Simulation summary

Crystal & Symmetry & System & Method & Result \\
\hline
vanadium tungsten chloride (VWCl5) & Cm & transition: Néel & r2SCAN linear response & paramagnetic Curie temperature θ_p from linear-response theory -370 K \\
Cs2Fe2O3Se & R32 & transition: Néel & PBE+U linear response & paramagnetic Curie temperature θ_p from linear-response theory -1419 K; magnon bandwidth from linear-response theory 165 meV; magnon velocity from linear response 57.4 km s⁻¹ \\
cobalt manganese sulfide (CoMnS2) & Pmc21 & transition: Curie & r2SCAN linear response & paramagnetic Curie temperature θ_p from linear-response theory -1065 K \\
cesium iron oxide (CsFeO2) & P212121 & transition: Néel & r2SCAN linear response & paramagnetic Curie temperature θ_p from linear-response theory -1577 K; magnon bandwidth from linear-response theory 190 meV; magnon velocity from linear response 61.4 km s⁻¹ \\
actinium nickel palladium oxide (Ac2NiPdO6) & R-3 & transition: Néel & r2SCAN linear response & paramagnetic Curie temperature θ_p from linear-response theory -204 K; magnon bandwidth from linear-response theory 53 meV; magnon velocity from linear response 37.6 km s⁻¹ \\
CsVBr3 & P63/mmc & transition: Néel & r2SCAN linear response & paramagnetic Curie temperature θ_p from linear-response theory -346 K \\
NaMoO2 & R-3m & - & r2SCAN linear response & paramagnetic Curie temperature θ_p from linear-response theory -1357 K \\
magnesium cobalt oxide (Mg3CoO4) & Pm-3m & transition: Néel & r2SCAN linear response & paramagnetic Curie temperature θ_p from linear-response theory -544 K; magnon bandwidth from linear-response theory 104 meV; magnon velocity from linear response 41.4 km s⁻¹ \\
strontium iron oxide (SrFe2O4) & Cmmm & - & r2SCAN linear response & paramagnetic Curie temperature θ_p from linear-response theory -1078 K \\
potassium manganese gallium arsenide (KMnGaAs2) & I-4m2 & transition: Néel & PBE+U linear response & paramagnetic Curie temperature θ_p from linear-response theory -335 K; magnon bandwidth from linear-response theory 57 meV; magnon velocity from linear response 22.7 km s⁻¹ \\
Na2Fe2MoO5 & C2 & transition: Curie & PBE+U linear response & paramagnetic Curie temperature θ_p from linear-response theory -224 K \\
LiBaFeSe3 & C2/m & transition: Néel & r2SCAN linear response & paramagnetic Curie temperature θ_p from linear-response theory -960 K \\